At the GFN1-xTB (tight binding) level, GaAlPAs (R3m) (-2% uniaxial strain parallel to [0001]) shows an E(ε) − E(0) of 3.077 meV/atom and a uniaxial stress (+ tensile, − compressive) of -2.232 GPa.

According to DFT-r2SCAN, MgZnCuInS4 (I-4) (shear strain of +6.75% between the [001] and [110] directions) has an E(ε) − E(0) of 11.72 meV/atom and a τ of 2.630 GPa.

According to rev-vdW-DF2, 3R-WS2 (R3m) (+3% biaxial strain in the (0001) plane) has an E(ε) − E(0) of 27.07 meV/atom and a mean in-plane stress σ∥ (positive = tensile) of 7.839 GPa.

At the DFT-PBEsol level, K2LiScI2Br4 (I4/m) (under biaxial strain of +0.75% in the (110) plane) shows an E(ε) − E(0) of 0.371 meV/atom and a mean in-plane stress σ∥ (positive = tensile) of 0.253 GPa.

According to rVV10, cinnabar-type mercury(II) selenide (under biaxial strain of +3% in the (11-20) plane) has an E(ε) − E(0) of 7.390 meV/atom and a mean in-plane stress σ∥ (positive = tensile) of 1.343 GPa.

At the DFT-r2SCAN level, Na2MgHgF6 (R3) (+0.5% uniaxial strain along [1-100]) shows an E(ε) − E(0) of 0.062 meV/atom and a uniaxial stress (+ tensile, − compressive) of 0.299 GPa.

At the DFT (LDA) level, Si4C3Ge (P-43m) (+1.5% biaxial strain in the (001) plane) shows an E(ε) − E(0) of 5.344 meV/atom and a mean in-plane stress σ∥ (positive = tensile) of 4.610 GPa.

According to DFT-PBEsol, CrMo3Ru2 (R-3m) (+2.4% biaxial strain in (11-20), no Poisson relaxation) has an E(ε) − E(0) of 29.95 meV/atom and a mean in-plane stress σ∥ (positive = tensile) of 13.13 GPa.